Q: What does r2SCAN meta-GGA give for ordered GeS0.5Se0.25Te0.25(010) surface [P2_1/m] (film 9.8 angstroms in thickness)?
A: The EA is 4.12 eV.